Simulation summary

With TASK on r2SCAN+rVV10 geometries, we obtain for the Mo/o-Hf0.5Zr0.5O2/Mo stack in short circuit ((001)-oriented Pca2_1 film, (110)-oriented metal) (10-cation-layer monodomain ordered-alloy film, abrupt interfaces, body-centered cubic molybdenum strained to match, cubic fluorite as the polarization reference) (remark: not checked against measurements) an out-of-plane electric field Ez inside the film (negative if antiparallel to P) of -0.9 MV/cm.